DFT results

We ran DFT (PBEsol) on hexagonal close-packed elemental sodium (remark: doubtful) and found that its transverse speed of sound in a polycrystal is 1.546 km/s and its elastic Debye temperature is 156.2 K. Experimentally, Na (P63/mmc) has a Debye temperature of 159 K (hcp, calorimetric). Experimentally, Na (Im-3m) has a transverse speed of sound of 1620 m/s.
When GaAlP₂ (gallium aluminum phosphide) (space group #156) (under biaxial strain of +2% in the (0001) plane) is calculated with DFT (PBEsol), the transverse speed of sound in a polycrystal is 3.855 km/s and the elastic Debye temperature is 461.9 K.
We ran DFT (PBEsol) on MgZn3O4 (space group Pm-3m) and found that its transverse speed of sound in a polycrystal is 3.674 km/s and its elastic Debye temperature is 573.7 K.
We ran PET-OMAD-S (machine-learned potential) on Cu₄I₃Br (space group #215) and found that its transverse speed of sound in a polycrystal is 1.616 km/s and its elastic Debye temperature is 184.7 K.
We ran DFT (PBEsol) on hawleyite (cadmium(II) sulfide) and found that its transverse speed of sound in a polycrystal is 1.912 km/s and its elastic Debye temperature is 220.0 K. Measurements on CdS (P63mc) find a Debye temperature of 215 K (from elastic constants, low-temperature limit, T = 0). Measurements on CdS (hexagonal, point group 6mm, P63mc) find a transverse speed of sound of 1800 m/s, or 1.8 km/s (single crystal, shear mode).
We ran DFT (PBEsol) on ZnGeN2 (space group R-3m) (+1% biaxial strain in the (0001) plane) and found that its transverse speed of sound in a polycrystal is 3.621 km/s and its elastic Debye temperature is 565.8 K.
We ran PET-OMAD-S (machine-learned potential) on MgScB₄ (magnesium scandium boride) (space group #47) and found that its transverse speed of sound in a polycrystal is 6.877 km/s and its elastic Debye temperature is 1056 K.
When BaAlGeH (space group #156) (under biaxial strain of -2% in the (0001) plane) is calculated with DFT (PBEsol), the transverse speed of sound in a polycrystal is 2.905 km/s and the elastic Debye temperature is 351.0 K.
We ran DFT-LDA on La₄As₃P (space group #221) and found that its transverse speed of sound in a polycrystal is 2.699 km/s and its elastic Debye temperature is 295.8 K.
When InBPSb (space group #160) is calculated with DFT (PBEsol), the transverse speed of sound in a polycrystal is 2.939 km/s and the elastic Debye temperature is 349.5 K.
When rutile germanium oxide (under biaxial strain of +0.5% in the (001) plane) is calculated with DFT (PBEsol), the transverse speed of sound in a polycrystal is 4.604 km/s and the elastic Debye temperature is 718.7 K. Experimentally, unstrained GeO2 (rutile, P42/mnm) has a transverse speed of sound of 4.85 km/s (polycrystal) and a Debye temperature of 773.3 K (293 K, from elastic constants, Hill average of single-crystal elastic constants, ultrasonic pulse).
When Ga₃AlAs₄ (gallium aluminum arsenide) (space group #115) is calculated with DFT (PBEsol), the transverse speed of sound in a polycrystal is 2.939 km/s and the elastic Debye temperature is 342.9 K.
When Sr₃Ga₃SiGe₂H₃ (space group #146) is calculated with DFT (PBEsol), the transverse speed of sound in a polycrystal is 2.985 km/s and the elastic Debye temperature is 370.7 K.
We ran DFT-LDA on LaSnPb₂ intermetallic (space group #123) and found that its transverse speed of sound in a polycrystal is 1.683 km/s and its elastic Debye temperature is 185.6 K.
When HfTi₃B₈ (hafnium titanium boride) (space group #191) is calculated with DFT (PBEsol), the transverse speed of sound in a polycrystal is 6.374 km/s and the elastic Debye temperature is 1009 K.
We ran PBE+D3 on B₂NP (space group #38) and found that its transverse speed of sound in a polycrystal is 5.493 km/s and its elastic Debye temperature is 826.7 K.
We ran DFT (PBEsol) on RuOs₃Al₈ intermetallic (space group #71) and found that its transverse speed of sound in a polycrystal is 4.032 km/s and its elastic Debye temperature is 553.3 K.
We ran PET-OMAD-S (machine-learned potential) on L12 AlCu₃ and found that its transverse speed of sound in a polycrystal is 2.604 km/s and its elastic Debye temperature is 380.4 K.
We ran DFT (PBEsol) on lithium metaborate (space group #122) (under biaxial strain of +1.5% in the (001) plane) and found that its transverse speed of sound in a polycrystal is 6.284 km/s and its elastic Debye temperature is 1067 K.
When Ga₂AlP₂Sb (space group #119) is calculated with DFT-LDA, the transverse speed of sound in a polycrystal is 3.135 km/s and the elastic Debye temperature is 368.5 K.
When BAl₂PAs₂ (space group #156) is calculated with DFT (PBEsol), the transverse speed of sound in a polycrystal is 3.791 km/s and the elastic Debye temperature is 469.8 K.
We ran DFT (PBEsol) on AgCuAl intermetallic (space group #216) (remark: doubtful) and found that its transverse speed of sound in a polycrystal is 1.156 km/s and its elastic Debye temperature is 154.1 K.
When GeSiC₂ (space group #160) (under biaxial strain of -3.6% in the (112̄0) plane) is calculated with DFT (PBEsol), the transverse speed of sound in a polycrystal is 5.655 km/s and the elastic Debye temperature is 842.2 K.
We ran DFT (PBEsol) on Zn₂STe (space group #115) (under biaxial strain of -1.5% in the (001) plane) and found that its transverse speed of sound in a polycrystal is 2.297 km/s and its elastic Debye temperature is 269.0 K.
We ran DFT (PBEsol) on Hg₄Te₃Se (space group #215) and found that its transverse speed of sound in a polycrystal is 1.312 km/s and its elastic Debye temperature is 136.8 K.
We ran PET-OMAD-S (machine-learned potential) on LaScAs₂ (lanthanum scandium arsenide) (space group #123) and found that its transverse speed of sound in a polycrystal is 2.260 km/s and its elastic Debye temperature is 257.4 K.
When Rb2ICl (space group P4/mmm) is calculated with DFT (PBEsol), the transverse speed of sound in a polycrystal is 1.402 km/s and the elastic Debye temperature is 133.1 K.
When antifluorite dimagnesium silicide (under uniaxial strain of +3% in the [111] direction) is calculated with DFT (PBEsol), the transverse speed of sound in a polycrystal is 4.749 km/s and the elastic Debye temperature is 559.4 K. Experiment gives unstrained Mg2Si (Fm-3m) a Debye temperature of 450 K (300 K).
We ran DFT (PBEsol) on Mg8Sn3Si (space group Pm-3m) and found that its transverse speed of sound in a polycrystal is 2.983 km/s and its elastic Debye temperature is 339.6 K.
When MgZnO₂ (magnesium zinc oxide) (space group #8) is calculated with DFT (PBEsol), the transverse speed of sound in a polycrystal is 3.155 km/s and the elastic Debye temperature is 463.6 K.
When wurtzite aluminium nitride (under biaxial strain of -1% in the (0001) plane) is calculated with DFT (PBEsol), the transverse speed of sound in a polycrystal is 6.061 km/s and the elastic Debye temperature is 921.8 K. In the lab, unstrained AlN (hexagonal, P63mc) shows a Debye temperature of 903 K (from elastic constants, from single-crystal elastic constants). In the lab, unstrained AlN (wurtzite, P63mc) shows a transverse speed of sound of 6333 m/s.
When Be₄Se₃S (space group #215) is calculated with PET-OMAD-S (machine-learned potential), the transverse speed of sound in a polycrystal is 3.720 km/s and the elastic Debye temperature is 484.6 K.